DFT results

Crystal; Case; Method; Remark; Thermochemical threshold energy at 0 K [eV]
gas-phase dissociative ionization e⁻ + GaHEt2 → GaHEt⁺ + C2H5 + 2 e⁻; -; B2GP-PLYP-D3(BJ)//ωB97X-D3(BJ); not checked against measurements; 9.23
process AlH2(OH2)(g) + e⁻ → AlH(OH2)(g) + H⁺(g) + 2e⁻; -; r2SCAN-D4//ωB97X-D3(BJ); "not checked against measurements; a structure keeps a stray imaginary mode"; 16.15
gas-phase ion-pair formation e⁻ + TiCpF → TiCp⁺ + F⁻ + e⁻; -; CCSD(T)//ωB97X-D3(BJ); not checked against measurements; 9.03
gas-phase dissociative ionization e⁻ + InH2(NMe2) → InH(NMe2)⁺ + H + 2 e⁻; -; CCSD(T)//ωB97X-D3(BJ); not checked against measurements; 9.55
gas-phase DI process e⁻ + C2F5CH2OH → 2e⁻ + C2F5⁺ + CH2OH; parent molecule: 2,2,3,3,3-pentafluoro-1-propanol; B2GP-PLYP-D3(BJ)//ωB97X-D3(BJ); this method's mean absolute error is over its lab check's limit; 13.11
gas-phase dissociative electron attachment e⁻ + BMe2(OSiMe3) → BMe(OSiMe3) + CH3⁻; -; PBE0-D3(BJ)//ωB97X-D3(BJ); not checked against measurements; 4.27
the gas-phase ion-pair formation e⁻ + CrI → Cr⁺ + I⁻ + e⁻; -; ωB97M-V//ωB97X-D3(BJ); not checked against measurements; 6.48
Zn⁺ + H⁻ ion-pair channel in gas-phase electron–ZnH collisions; -; ωB97M-V//ωB97X-D3(BJ); not checked against measurements; 9.57